1. KBiO2 (C2/c, #15): RS-DDH calculated band-gap energy 3.50 eV